Q: What does HSE06-D3(BJ)//r2SCAN+rVV10 with a ωB97M-V cluster correction give for the etch step (*O)3Si(SH) + H2O(g) → (*O)2Si(OH)(SH) + *OH (H2O breaking the Si-O back bond) on (101) surface of α-cristobalite SiO₂ with a single-silanol density of 4.9 nm⁻² (supercell cross-section 1.63 nm²) (remark: not checked against measurements)?
A: The E_ads = E(surface + reactant) − E(surface) − E(reactant) is -0.55 eV and the product energy minus the sum of the isolated reactant energies is 0.98 eV.

Q: What does RPBE//r2SCAN+rVV10 give for the etch step (*N)2(*NH)Si(OH) + HF(g) → (*N)(*NH)SiF(OH) + *NH (HF breaking the Si-N back bond (to *N), with a neighbouring group of the surface as the proton's relay) on β-Si₃N₄(0001) with 6.0 × 10¹⁴ OH/cm² and 6.0 × 10¹⁴ NH/cm² (supercell cross-section 1.50 nm²) (remark: not checked against measurements; the surface is metastable, as it has a lower form)?
A: The E_ads = E(surface + reactant) − E(surface) − E(reactant) is -0.27 eV, the product energy minus the sum of the isolated reactant energies is 0.85 eV and the ΔE_rxn (separated reactants → product, best site found) is 0.01 eV.

Task: estimate the RPBE//r2SCAN+rVV10 result for the reaction GeH4(g) + H* → GeH3* + H2(g) (exchange with a surface group; the molecule's Ge atom gives one of its own H atoms to the leaving group, and takes the surface's) at a surface Si atom that is rebonded to a step on hydrogen-passivated silicon (001) 2×1 surface having SB steps with rebonded edge atoms (periodic surface cell, 4.73 nm²) (remark: not checked against measurements).
Answer: adsorption energy before reaction, E(adsorbed) − E(separated) 0.13 eV, reaction energy ΔE, separated reactants → separated products -0.10 eV, reaction energy from separated reactants to adsorbed products, before desorption -0.11 eV and E_des (product) 0.00 eV

Q: What does ωB97M-V//r2SCAN+rVV10 with a CCSD(T) cluster correction give for the reaction SiCl2(g) + CH3* → CH2(SiHCl2)* (insertion in a surface bond) at a surface Si atom at a step's edge on stepped 4H-SiC(0001̄) surface with bilayer steps, H-terminated except at the reaction site (with an H-terminated Si neighbour, 2.62 nm² supercell) (remark: not checked against measurements)?
A: The adsorption energy before reaction, E(adsorbed) − E(separated) is -0.58 eV and the reaction energy with the separated reactants as the zero of energy, to the product is -1.88 eV.